Calculated properties

Within DFT-HSE06, a complex of aluminum replacing gallium and manganese replacing gallium (Al_{Ga}–Mn_{Ga}) in GaN (gallium nitride) (charge -1, spin 5/2, about C1 symmetry, nucleus: Mn with 4 N at 2.07 to 2.08 Å, part of the defect and with the most spin) (remark: not checked against measurements) is found to have an e²Qq/h (⁵⁵Mn) of 2.36 MHz and an EFG asymmetry (V_xx − V_yy)/V_zz of 0.75.